With DFT-HSE06, we obtain for Sc on Hf's site next to Sr on Hf's site in HfO2 (Pca21) a total magnetization for charge state q = 0 of 1 μB, a total magnetization for charge state q = -1 of 0 μB and a total magnetization for charge state q = -3 of 0 μB.
Calculations on Sr₂Cu₂ZnO₂S₂(101) surface (I4/mmm) (outermost layer ZnO, subsurface S, from the bulk band edges) with DFT-HSE06 yield an IP of 5.06 eV.